First-principles data

initially bare Au(100), after adsorbing 3.0 I per nm², removal of one surface atom as Au(g), 1.34 nm² cell by r2SCAN+rVV10 (remark: not checked against measurements; an upper bound) -> removal energy (at the easiest site found, with any ligands taken from the surface) 3.85 eV
clean p(2×2)-reconstructed Si(100) surface with asymmetric (buckled) dimers after uptake of 6.8 HBr/nm², removal of one surface atom as SiBr4(g), A = 1.18 nm² per surface cell by r2SCAN+rVV10 (remark: not checked against measurements; a rebuilt layer, which a real surface needn't reach; an upper bound) -> removal energy (at the easiest site found, with any ligands taken from the surface) 2.77 eV